First-principles data

We ran r2SCAN+U on AgMnCl3 in R-3 and found that its enthalpy of formation is -1.23 eV/atom. When KAuSb in Cmcm is calculated with r2SCAN meta-GGA, the enthalpy of formation is -0.46 eV/atom. When KMn₂O₄ in Pm is calculated with r2SCAN+U, the enthalpy of formation is -1.96 eV/atom. When As₄Cs₂Si₂Zn in P4₂/mcm is calculated with r2SCAN+rVV10, the enthalpy of formation is -0.33 eV/atom. We ran r2SCAN meta-GGA on BeMnSi in P2₁/m and found that its enthalpy of formation is -0.04 eV/atom. We ran r2SCAN+rVV10 on TlBiTe₂ (thallium bismuth telluride) in P3̄m1 and found that its enthalpy of formation is -0.32 eV/atom. We ran HSE06 hybrid DFT on cubic double perovskite barium zinc tungstate and found that its enthalpy of formation is -2.50 eV/atom. When Br₄CrLa₂O₂ in P1̄ is calculated with r2SCAN+U, the enthalpy of formation is -2.53 eV/atom. When YBiCl6 in P-6 is calculated with r2SCAN+D4, the enthalpy of formation is -1.93 eV/atom. When Cl₅CsSn₂ in I4/mcm is calculated with GGA-PBEsol, the enthalpy of formation is -1.35 eV/atom. We ran r2SCAN+U on F₇Fe₂Rb in P4/mmm and found that its enthalpy of formation is -2.70 eV/atom. We ran GGA-PBE on TiNiSi-type NbOsSi and found that its enthalpy of formation is -0.57 eV/atom. When Na₂NbO₆Ru in C2/m is calculated with r2SCAN meta-GGA, the enthalpy of formation is -2.06 eV/atom. When CuNiSc₃Si in C2 is calculated with r2SCAN meta-GGA, the enthalpy of formation is -0.52 eV/atom. We ran r2SCAN meta-GGA on Ac₄BiPd₅ in Immm and found that its enthalpy of formation is -0.88 eV/atom. We ran r2SCAN meta-GGA on MnNi₂Sb₂Zr in I4̄2d and found that its enthalpy of formation is -0.59 eV/atom.